{"compound": "cubic caesium lead bromide", "method": "PET-OMat-S (machine-learned potential)", "ΔH_f [eV atom⁻¹]": -1.44}
{"compound": "PbCl₂ (plumbous chloride)", "system": "2D slab, bilayer, parallel stacking, Cl above subsurface Cl", "method": "rev-vdW-DF2", "calculated E_gap [eV]": 2.85}
{"compound": "tetragonal NaCsS", "space_group": "#129", "method": "PET-MAD-S 1.6 (machine-learned potential)", "ΔH_f [eV atom⁻¹]": -1.32}
{"compound": "BiSbTe3", "system": "sheet", "method": "PBE+D3", "calculated E_gap [eV]": 0.85}
{"compound": "trigonal Y₂LuLaO₆", "space_group": "#156", "system": "m/n superlattice, m = 2, n = 2", "method": "MACE-MPA-0 (machine-learned potential)", "ΔH_f [eV atom⁻¹]": -3.63}
{"compound": "orthorhombic SbAsS₂I₂", "space_group": "#26", "system": "m/n superlattice, m = 2, n = 2", "method": "GLLB-SC", "remark": "doubtful", "hole conductivity effective mass (directional harmonic mean) [m_e]": 0.634}
{"compound": "AgCuPdSn", "space_group": "Pm", "method": "GGA-PBE", "calculated E_gap [eV]": 0.00}
{"compound": "WSeTe", "system": "2D slab, untwisted bilayer, Te facing a hollow of the other layer", "method": "optB86b-vdW", "remark": "doubtful", "ionization energy [eV]": 5.47}
{"compound": "GaTe (gallium monotelluride)", "system": "2D slab, bilayer, 0° twist, Te atop Te", "method": "PBE+D3(BJ)", "unit-cell parameter a [Å]": 4.073, "⟨d_NN⟩ [Å]": 2.561, "distance between the outermost atomic planes [Å]": 14.11, "center-to-center interlayer distance [Å]": 9.097}
{"compound": "trigonal FeMnPb₄Se₄Te₂", "space_group": "#156", "system": "m/n superlattice, m = 1, n = 1", "method": "GGA-PBEsol", "density ρ [g cm⁻³]": 8.038, "⟨d_NN⟩ [Å]": 2.878, "unit-cell parameter a [Å]": 4.154, "cell parameter along the c axis [Å]": 20.88, "avg. distance from Mn to its 6 NNs [Å]": 2.799, "avg. distance from Fe to its 6 NNs [Å]": 2.743}
{"compound": "orthorhombic Ga₂Al₂Ba", "space_group": "#69", "system": "m/n superlattice, m = 3, n = 3", "method": "GGA-PBEsol", "avg. distance from Ga to its 4 NNs [Å]": 2.658}
{"compound": "rhombohedral SnSi", "space_group": "#166", "method": "r²SCAN", "density ρ [g cm⁻³]": 4.500, "⟨d_NN⟩ [Å]": 2.554, "unit-cell parameter a [Å]": 4.208, "cell parameter along the c axis [Å]": 21.19, "avg. distance from Si to its 4 NNs [Å]": 2.535}
{"compound": "HfS₂ (hafnium(IV) sulfide)", "system": "2D slab, 180°-twisted bilayer, S-on-Hf stacking", "method": "HSE06@PBE", "ionization energy [eV]": 6.88}
{"compound": "Zn2SeTe", "space_group": "P-4m2", "method": "B3LYP", "calculated E_gap [eV]": 2.25, "lab value": "ZnSe0.5Te0.5 (alloy, F-43m): band gap 2.3 eV"}
{"compound": "trigonal VMgAsP", "space_group": "#164", "system": "m/n superlattice, m = 4, n = 4", "method": "PET-OMat-S (machine-learned potential)", "compression modulus [GPa]": 88}
{"compound": "Al₂SeS", "system": "2D slab, parallel bilayer, Se-on-S stacking", "method": "PBE+D3(BJ)", "unit-cell parameter a [Å]": 3.635, "⟨d_NN⟩ [Å]": 2.383, "distance between the outermost atomic planes [Å]": 13.37, "center-to-center interlayer distance [Å]": 8.551}
{"compound": "monoclinic LiNaAs₂Se₄", "space_group": "#8", "system": "m/n superlattice, m = 1, n = 1", "method": "PET-OMAD-S (machine-learned potential)", "ΔH_f [eV atom⁻¹]": -0.51}
{"compound": "trigonal ZrHfSeTe₃", "space_group": "#156", "system": "m/n superlattice, m = 2, n = 2", "method": "LDA", "remark": "doubtful: it includes the strain energy of another functional's geometry", "ΔH_f [eV atom⁻¹]": -0.99}
{"compound": "monoclinic Sn₄SSe₂Te", "space_group": "#6", "method": "GW (G0W0@PBE)", "calculated E_gap [eV]": 0.71}
{"compound": "monoclinic Zr₂Ta₂Si₃Ge", "space_group": "#6", "method": "MACE-MPA-0 (machine-learned potential)", "remark": "doubtful: it relaxed to a cell whose proportions differ from the given one's by over 8%", "compression modulus [GPa]": 124}
{"compound": "MoSe₂ (molybdenum(IV) selenide)", "system": "2D slab, untwisted bilayer, Se facing a hollow of the other layer", "method": "LDA", "remark": "doubtful", "ionization energy [eV]": 5.24}
{"compound": "Li2Ag4SnGe", "space_group": "P4/nmm", "system": "2 + 2 superlattice", "method": "GGA-PBEsol", "density ρ [g cm⁻³]": 7.961, "⟨d_NN⟩ [Å]": 2.767, "unit-cell parameter a [Å]": 4.553, "cell parameter along the c axis [Å]": 12.82, "avg. distance from Sn to its 8 NNs [Å]": 2.833, "avg. distance from Ge to its 8 NNs [Å]": 2.735}
{"compound": "triclinic SnZrS₃Te", "space_group": "#1", "system": "m/n superlattice, m = 1, n = 1", "method": "PBE0@PBE", "calculated E_gap [eV]": 2.35}
{"compound": "Cd4MgZnN4", "space_group": "P4/mmm", "system": "1 + 1 superlattice", "method": "GGA-PBEsol", "volume [A^3/atom]": 14.7}
{"compound": "Sb2Se2Te", "system": "sheet", "method": "SCAN", "electron affinity (EA) [eV]": 4.72}
{"compound": "In2MgZnSi2N6", "space_group": "P1", "system": "1 + 1 superlattice", "method": "GGA-PBEsol", "remark": "doubtful", "hole conductivity effective mass (directional harmonic mean) [m_e]": 0.901}
{"compound": "Bi₂Se₃ (dibismuth triselenide)", "system": "2D slab, bilayer, 0° twist, Se atop Se", "method": "PET-OMat-S+D3(BJ) (machine-learned potential)", "interlayer binding energy of the bilayer [J/m²]": 0.182}
{"compound": "ZnAl₂S₄ (zinc aluminum sulfide)", "system": "2D slab, 180°-twisted bilayer, S-on-Al stacking", "method": "PBE+D3(BJ)", "DOS within ~0.2 eV of E_F [states/eV per atom]": 0.111, "interlayer binding energy of the bilayer [J/m²]": 0.722}
{"compound": "monoclinic SnVSe₂S₂", "space_group": "#6", "system": "m/n superlattice, m = 1, n = 1", "method": "LDA", "remark": "doubtful: it includes the strain energy of another functional's geometry", "ΔH_f [eV atom⁻¹]": -0.56}
{"compound": "Bi₂Te₃ (dibismuth tritelluride)", "system": "2D slab", "method": "HSE", "ionization energy [eV]": 5.74}
{"compound": "SnSe₂ (stannic selenide)", "system": "2D slab, bilayer, parallel stacking, Se above subsurface Se", "method": "PBE+D3", "calculated minimum direct band gap [eV]": 0.983}
{"compound": "trigonal Nb₂Zr₂TaHfN₆", "space_group": "#156", "system": "m/n superlattice, m = 1, n = 1", "method": "GGA-PBE", "ΔH_f [eV atom⁻¹]": -1.33}